When Y3InS6 (space group Pnnm) is calculated with r2SCAN meta-GGA, the B0 is 85 GPa.
We ran r2SCAN meta-GGA on Ta2CrB6 (space group P6/mmm) and found that its B0 is 274 GPa.
When Sc₅In₂Bi₂ (space group Cmce, no. 64) is calculated with r2SCAN+rVV10, the B0 is 70 GPa.
When Zr4SnSi3 (space group P21/m) is calculated with r2SCAN meta-GGA, the B0 is 133 GPa.
We ran r2SCAN+rVV10 on KGa3 (space group I-4m2) and found that its B0 is 42 GPa.
We ran r2SCAN meta-GGA on ScAsS (space group P2₁/m, no. 11) and found that its B0 is 96 GPa.
We ran r2SCAN meta-GGA on Ti₃GaN (space group Cmcm, no. 63) and found that its B0 is 167 GPa.
We ran r2SCAN+rVV10 on ZrGeSb (space group P4/nmm) and found that its B0 is 109 GPa.